Simulation summary

Compound, Space group, Case, Theory, D(E) averaged from about 0.4 eV below to about 0.4 eV above EF [states/eV per atom]
SnGe4Si, "P1, triclinic", "neutral Sn vacancy (next to 4 Ge), supercell of 24 atoms", SCAN, 0.153
BiSc2O2, "I4/mmm, tetragonal", "P incorporated on the Bi sublattice, 1 of 5 replaced", DFT (PBEsol), 0.137